{"compound": "MnRuIrSn", "space_group": "F-43m", "system": "193Ir Mössbauer spectrum", "method": "r2SCAN meta-GGA", "electric quadrupole splitting at the iridium nucleus [mm/s]": 0.19, "EFG V_zz (Ir) [×10²¹ V/m²]": 1.25, "Ir-site field-gradient asymmetry parameter": 0.00}